Calculated properties

Formula  Space group  System  Method  Remark  Result  experimental value
Bi4PO4Cl  #12  -  PBE  -  cell volume per atom 19.5 Å3/atom  -
K3AgCr2O8 (potassium silver chromium oxide)  #164  -  PET-OMat-S+D3(BJ) (machine-learned potential)  -  C44 8.35 GPa; νH 0.345; polycrystalline longitudinal sound velocity 3.927 km/s; S-wave velocity of the polycrystalline material 1.910 km/s; Debye temperature ΘD from the average sound velocity 253.6 K  -
MnFe2Al intermetallic  #139  P = 6 GPa  LDA  -  net spin moment 0.00 μB per atom  MnFe2Al (L2_1, Fm-3m) at ambient pressure: saturation moment per atom 0.395 μB
PdS2  Pbca  -1% biaxial strain in the (001) plane  PBE+D3(BJ)  doubtful  DOS near EF (about ±0.4 eV) 0.159 states/eV per atom; total energy per atom referenced to zero strain 1.988 meV atom⁻¹  -
Hf2W2C3 (hafnium tungsten carbide)  #166  -  PBE  -  DOS near EF (about ±0.2 eV) 0.482 states/eV per atom  -
HfTaSi (hafnium tantalum silicide)  #46  -  PBE  -  ΔHf -0.63 eV per atom  -
Ag2InSn intermetallic  #187  -  r2SCAN  doubtful  average electron speed at the Fermi level 9.843 10⁵ m/s  -
ordered CoAgIn1.5Al1.5  #6  (001)-plane biaxial strain: -4.5%  PBEsol  -  d_max from Al to its first coordination shell 3.347 Å; strain perpendicular to the (001) plane 6.950 %  -